Calculated properties

formula & space group & functional & maximum thickness-shear electromechanical coupling coefficient k² [%] & largest thin-film piezoelectric coefficient e$_{31}$,f [C/m2] & maximum energy harvesting figure of merit [GPa] \\
\hline
PtSnSe & Pca21 & DFT-r2SCAN & 0.3 & 0.27 & 0.28 \\
BeCN$_2$ & I-4m2, no. 119 & DFT-r2SCAN & 1.1 & 0.45 & 2.2 \\